AuCuLa₂Mg₄ (space group Amm2, orthorhombic) was studied in DFT-r2SCAN, where its C11 equals 71.6 GPa, its C12 equals 42.6 GPa, its C13 equals 31.7 GPa, its C22 equals 77.5 GPa, its C23 equals 42.7 GPa and its C33 equals 88.8 GPa.
Within DFT-r2SCAN, In₆LaRh₄ (space group I-42m, tetragonal) is found to have a C11 of 151 GPa, a C12 of 77.6 GPa, a C13 of 75.1 GPa, a C33 of 177 GPa, a C44 of 30.7 GPa and a C66 of 22.9 GPa.